Computed values

At the hybrid DFT (HSE06) level, trigonal CrTiSiC$_3$ [#156] shows a ΔH$_f$ of 0.12 eV/atom. At the revTPSS level, cubic Sr$_6$HfO$_8$ [#225] (remark: doubtful: it includes the strain energy of another functional's geometry) shows a ΔH$_f$ of -2.97 eV/atom. According to DFT (LDA), monoclinic Sr$_4$PbTe$_3$Se$_2$ [#8] (remark: doubtful: it includes the strain energy of another functional's geometry) has a ΔH$_f$ of -1.57 eV/atom. According to hybrid DFT (HSE06), trigonal La$_4$Lu$_2$O$_9$ [#156] (remark: doubtful: it includes the strain energy of another functional's geometry) has a ΔH$_f$ of -3.50 eV/atom. According to MACE-MPA-0 (machine-learned potential), Ta4Ni7Ir [C2/m] has a ΔH$_f$ of -0.27 eV/atom. According to HSE06+D3(BJ), orthorhombic ScOBr [#74] has a ΔH$_f$ of -2.96 eV/atom. At the vdW-DF2 level, trigonal Ca$_2$NH [#164] shows a ΔH$_f$ of -1.10 eV/atom. At the DFT-PBEsol level, tetragonal PdNiGe [#129] shows a ΔH$_f$ of -0.51 eV/atom. At the DFT (r2SCAN) level, MgCaAuAg [F-43m] shows a ΔH$_f$ of -0.47 eV/atom. According to DFT (r2SCAN), tetragonal CdSnS$_2$ [#123] has a ΔH$_f$ of -0.55 eV/atom. At the r2SCAN+rVV10 level, Ru4CoAl5 [P4/mmm] shows a ΔH$_f$ of -0.66 eV/atom. At the DFT-PBEsol level, monoclinic Cu$_2$ZnGa$_2$Se$_5$ [#8] shows a ΔH$_f$ of -0.49 eV/atom. At the OFR2 level, Mg4Te3Se [Pmm2] shows a ΔH$_f$ of -1.01 eV/atom. According to hybrid DFT (HSE06), Sc6Al2CO [Fm-3m] has a ΔH$_f$ of -1.16 eV/atom. According to hybrid DFT (HSE06), cubic In$_3$Ga [#221] (remark: doubtful: it includes the strain energy of another functional's geometry) has a ΔH$_f$ of 0.05 eV/atom. According to DFT (r2SCAN), monoclinic VW$_2$CN$_2$ [#5] has a ΔH$_f$ of -0.63 eV/atom. According to PET-OMat-S (machine-learned potential), Pb3GeSe4 [P4/mmm] has a ΔH$_f$ of -0.44 eV/atom. According to DFT-PBEsol, Al3InSb4 [P-43m] has a ΔH$_f$ of -0.10 eV/atom. According to PET-OMAD-S (machine-learned potential), rhombohedral MgBeZn$_2$Se$_4$ [#160] has a ΔH$_f$ of -0.79 eV/atom. According to DFT (LDA), hexagonal LiSrSb [#194] has a ΔH$_f$ of -1.02 eV/atom. According to hybrid DFT (HSE06), orthorhombic HgCd$_2$Te$_3$ [#31] has a ΔH$_f$ of -0.49 eV/atom. According to GAM, rhombohedral LaCu$_3$ [#166] has a ΔH$_f$ of 0.04 eV/atom. At the r2SCAN+SOC level, orthorhombic K$_2$AuBr$_2$Cl$_2$ [#65] shows a ΔH$_f$ of -1.39 eV/atom. At the PET-OMat-S (machine-learned potential) level, orthorhombic Mo$_2$B$_3$ [#44] shows a ΔH$_f$ of -0.40 eV/atom. According to RPA@PBEsol, CoNiAl2 [P4/mmm] (remark: doubtful: it includes the strain energy of another functional's geometry) has a ΔH$_f$ of -0.54 eV/atom. At the PET-OMAD-S (machine-learned potential) level, hexagonal Ta$_4$ZnGeC$_2$ [#187] shows a ΔH$_f$ of -0.50 eV/atom. According to DFT (LDA), Mg2CdZn2O5 [I-4m2] has a ΔH$_f$ of -1.95 eV/atom. At the DFT-PBEsol level, tetragonal RhAlCu$_6$ [#123] shows a ΔH$_f$ of -0.09 eV/atom. According to DFT-PBEsol, hexagonal Ti$_3$C$_2$As [#194] has a ΔH$_f$ of -0.98 eV/atom. According to DFT (LDA), Ba2SrWO6 [R-3] has a ΔH$_f$ of -3.10 eV/atom. According to DFT-PBEsol, tetragonal Y$_2$Ta$_2$GeSi [#99] has a ΔH$_f$ of -0.65 eV/atom. According to DFT-PBEsol, Ag2CdSiSe2Te2 [C2] has a ΔH$_f$ of -0.21 eV/atom.